DFT results

| crystal | symmetry | system | functional | remark | result |
|---|---|---|---|---|---|
| strontium lead titanium oxide (SrPb₂Ti₃O₉) | Pm, monoclinic | neutral vacancy on the Ti sublattice (site 2 of 3), periodic cell with 30 atoms | GW (G0W0 from HSE06) | - | computed widest gap near the Fermi level 2.804 eV; computed gap between filled and empty levels 2.804 eV |
| PdZnIn₄ intermetallic | P4/mmm, tetragonal | (101)-oriented surface, 3.7-Å-thick slab | DFT (r2SCAN) | doubtful | work function 4.12 eV |
| InGaSb2 | I-42d | Zn substituting for In, 1 in 8 | vdW-DF-C09 | doubtful: it includes the strain energy of another functional's geometry | substitution energy 0.52 eV |
| WPd8 | I4/mmm | - | PET-OMat-S (machine-learned potential) | - | formation energy -0.14 eV/atom |
| palladium silver telluride (Pd₄Ag₃Te) | I4/mmm, tetragonal | neutral vacancy on the Te sublattice, 32-atom simulation cell, with respect to the elemental phases | PET-MAD-S 1.6 (machine-learned potential) | - | formation energy 2.13 eV |
| tantalum tin selenide (TaSn₄Se₁₀) | P3̄m1, trigonal | As dopant on a Se site (site 2 of 5), sublattice concentration 1/30 | r2SCAN-L | - | density of states within about 0.4 eV of the Fermi level 0.268 states/eV per atom |
| NbV₂Ga₂ intermetallic | C2/m, monoclinic | neutral vacancy on the Ga sublattice, 30-atom simulation cell, with respect to the elemental phases | DFT (PBEsol) | - | formation energy 3.13 eV |
| Ca2VMnO7 | Cm | neutral O vacancy (site 2 of 5), 33-atom cell | HISS | - | computed widest gap near the Fermi level 3.812 eV; computed gap between filled and empty levels 3.812 eV; net spin moment of the cell 8 μB; largest spin moment on one atom 2.519 μB |
| strontium aluminum sulfide (SrAl₂S₄) | Cccm, orthorhombic | neutral vacancy on the Sr sublattice, periodic cell with 28 atoms | DFT (r2SCAN) | - | mean outward shift of the defect site's first shell of neighbours 0.012 Å; largest shift of a host atom 0.065 Å |
| ordered NaSn₀.₅Ge₀.₅F₂Br | Pm, monoclinic | - | PET-MAD-S 1.6 (machine-learned potential) | doubtful: the cell and its end members may not have kept one structure | energy of mixing from NaSnF2Br and NaGeF2Br in the P21/m structure 1.602 meV/atom |
| HgZn2S3 | P3m1 | (11-20) surface, 7.8 Å film | DFT (r2SCAN) | - | electron affinity 4.17 eV |
| ordered WSe₀.₅Te₁.₅ | P2₁/m, monoclinic | nanosheet, thickness of 2 layers | r2SCAN+rVV10 | - | computed band gap 1.08 eV |
| calcium yttrium palladium germanide (CaYPd₅Ge₂) | P4/mmm, tetragonal | Al dopant on a Ge site, sublattice concentration 1/8 | optB88-vdW | - | density of states within about 0.4 eV of the Fermi level 0.489 states/eV per atom |
| titanium tungsten silicide (Ti₂WSi₂) | P4/mbm, tetragonal | neutral vacancy on the W sublattice, 30-atom simulation cell, with respect to the elemental phases | DFT (PBEsol) | - | formation energy 2.84 eV |
| gallium aluminum arsenide (Ga₂AlAs₃) | C2, monoclinic | (100)-oriented surface, 6.0-Å-thick slab | hybrid DFT (HSE06) | - | computed band gap 0.87 eV |
| Ba₂IrZn₆ intermetallic | P3̄m1, trigonal | - | r2SCAN+SOC | - | formation energy -0.17 eV/atom |